Ga2Si2O7 (space group P21/c, #14) was studied in HSEsol, where its calculated E_gap equals 5.71 eV. The (10-10) surface of Nb2PdAl3 (space group P63/mmc) (4.5 Å film) was studied in r2SCAN, where its calculated E_gap equals 0.00 eV. Within HSE06, Pt2Pd8Bi (space group C2/m) is found to have a calculated E_gap of 0.00 eV. Within HSE06, the (11-20) surface plane of SrMgAg2In2 (space group P-3m1, #164) (t_film = 9.4 Å) is found to have a calculated E_gap of 0.00 eV.